First-principles data

r²SCAN+rVV10 predicts that TeSe3O [P1] has a lattice thermal conductivity along the most conductive direction at 300 K (BTE, r2SCAN) of 0.72 W/m-K.